{"compound": "La2Au", "space_group": "C2/m", "method": "r2SCAN", "permittivity at 633 nm (ε1)": -14, "permittivity at 633 nm (ε2)": 20}
{"compound": "tetragonal Cu1 Lu1 Sb2", "space_group": "P4/nmm", "method": "r2SCAN", "permittivity at 633 nm (ε1)": 5.8, "permittivity at 633 nm (ε2)": 16}
{"compound": "Pd3Pt4Sn", "space_group": "Pmma", "method": "r2SCAN", "permittivity at 633 nm (ε1)": -11, "permittivity at 633 nm (ε2)": 20}
{"compound": "Nb4Rh5Ir", "space_group": "P-1", "method": "r2SCAN", "permittivity at 633 nm (ε1)": 1.7, "permittivity at 633 nm (ε2)": 33}
{"compound": "rhombohedral Al1 La1 Pt4 Sc2", "space_group": "R-3m", "method": "r2SCAN", "permittivity at 633 nm (ε1)": -13, "permittivity at 633 nm (ε2)": 23}
{"compound": "rhombohedral Ag3 Ga1 Y4", "space_group": "R-3m", "method": "r2SCAN", "permittivity at 633 nm (ε1)": -0.77, "permittivity at 633 nm (ε2)": 11}
{"compound": "TiNbIn", "space_group": "C2/m", "method": "r2SCAN", "permittivity at 633 nm (ε1)": 5.7, "permittivity at 633 nm (ε2)": 22}
{"compound": "tetragonal P2 Sc1 Y1", "space_group": "P4/mmm", "method": "r2SCAN", "permittivity at 633 nm (ε1)": 8.2, "permittivity at 633 nm (ε2)": 12}
{"compound": "IrPt2Cu", "space_group": "Cmmm", "method": "r2SCAN", "permittivity at 633 nm (ε1)": -19, "permittivity at 633 nm (ε2)": 22}
{"compound": "monoclinic Ga4 Pt2 Sr3", "space_group": "C2/m", "method": "r2SCAN", "permittivity at 633 nm (ε1)": -13, "permittivity at 633 nm (ε2)": 13}
{"compound": "tetragonal Au8 Pd4 Y1", "space_group": "I4/mmm", "method": "r2SCAN", "permittivity at 633 nm (ε1)": -5.1, "permittivity at 633 nm (ε2)": 18}
{"compound": "Ba2PdPt3As4", "space_group": "P-4m2", "method": "r2SCAN", "permittivity at 633 nm (ε1)": -4.3, "permittivity at 633 nm (ε2)": 9.3}
{"compound": "CaAu3Sb2", "space_group": "Immm", "method": "r2SCAN", "permittivity at 633 nm (ε1)": -7.3, "permittivity at 633 nm (ε2)": 28}
{"compound": "cubic Hg1 Sc2 Tl1", "space_group": "Fm-3m", "method": "r2SCAN", "permittivity at 633 nm (ε1)": 2.5, "permittivity at 633 nm (ε2)": 19}
{"compound": "orthorhombic Ti1 W1", "space_group": "Pmmn", "method": "r2SCAN", "permittivity at 633 nm (ε1)": -0.04, "permittivity at 633 nm (ε2)": 20}
{"compound": "Ca4YPd5", "space_group": "P4/mmm", "method": "r2SCAN", "permittivity at 633 nm (ε1)": -10, "permittivity at 633 nm (ε2)": 8.0}
{"compound": "cubic Dy4 Fe1 Ga12", "space_group": "Im-3m", "method": "r2SCAN", "permittivity at 633 nm (ε1)": -4.2, "permittivity at 633 nm (ε2)": 27}
{"compound": "Y2MgAu3", "space_group": "P-3m1", "method": "r2SCAN", "permittivity at 633 nm (ε1)": -7.3, "permittivity at 633 nm (ε2)": 7.0}
{"compound": "tetragonal O2 Sb3 Sr7", "space_group": "I4/mmm", "method": "r2SCAN+rVV10", "permittivity at 633 nm (ε1)": 6.0, "permittivity at 633 nm (ε2)": 0.24}
{"compound": "Sc5Pd2Al4", "space_group": "Pbam", "method": "r2SCAN", "permittivity at 633 nm (ε1)": -0.73, "permittivity at 633 nm (ε2)": 21}
{"compound": "orthorhombic Al3 Ta1 Ti2", "space_group": "Cmmm", "method": "r2SCAN", "permittivity at 633 nm (ε1)": -0.76, "permittivity at 633 nm (ε2)": 17}
{"compound": "tetragonal Mg1 Mn1 Pt6", "space_group": "P4/mmm", "method": "r2SCAN", "permittivity at 633 nm (ε1)": -5.7, "permittivity at 633 nm (ε2)": 24}
{"compound": "tetragonal S1 Ta2", "space_group": "P4/nmm", "method": "r2SCAN+rVV10", "permittivity at 633 nm (ε1)": -4.3, "permittivity at 633 nm (ε2)": 18}
{"compound": "Ca2NiIrZn", "space_group": "Imm2", "method": "r2SCAN", "permittivity at 633 nm (ε1)": -1.9, "permittivity at 633 nm (ε2)": 13}
{"compound": "orthorhombic N1 P2 V4", "space_group": "Pbam", "method": "r2SCAN", "permittivity at 633 nm (ε1)": -1.1, "permittivity at 633 nm (ε2)": 26}
{"compound": "tetragonal Ge1 Mg2 Sr1 Zn1", "space_group": "I4mm", "method": "r2SCAN", "permittivity at 633 nm (ε1)": -2.4, "permittivity at 633 nm (ε2)": 29}
{"compound": "Y3Mg3C", "space_group": "Fd-3m", "method": "r2SCAN", "permittivity at 633 nm (ε1)": -6.8, "permittivity at 633 nm (ε2)": 16}
{"compound": "Ho4PdGa12", "space_group": "Im-3m", "method": "r2SCAN", "permittivity at 633 nm (ε1)": -4.9, "permittivity at 633 nm (ε2)": 28}
{"compound": "cubic Ag1 Ba2 Pd1", "space_group": "Fm-3m", "method": "r2SCAN", "permittivity at 633 nm (ε1)": 6.3, "permittivity at 633 nm (ε2)": 18}
{"compound": "Ce2Mo2C3", "space_group": "C2/m", "method": "r2SCAN", "permittivity at 633 nm (ε1)": 2.6, "permittivity at 633 nm (ε2)": 17}
{"compound": "tetragonal Cu2 Nb1 Sn4 Ti1", "space_group": "P4mm", "method": "r2SCAN", "permittivity at 633 nm (ε1)": 9.0, "permittivity at 633 nm (ε2)": 31}
{"compound": "hexagonal Cu1 Ge2 La2 Rh1", "space_group": "P-6m2", "method": "r2SCAN", "permittivity at 633 nm (ε1)": -2.7, "permittivity at 633 nm (ε2)": 8.2}